| formula | space group | theory | result | measured |
|---|---|---|---|---|
| Na3Li(SO4)2·6H2O | R3c, no. 161 | r2SCAN+rVV10 | isotropic shear modulus 16.7 GPa; tensile modulus (isotropic) 43.5 GPa; isotropic Poisson's ratio 0.303; C11 60.6 GPa; C12 25.4 GPa; C13 24.0 GPa | - |
| triiron silicide (Fe3Si) | Fm-3m, no. 225 | PBE | formation enthalpy -0.3 eV per atom | formation enthalpy -93.72 kJ/mol |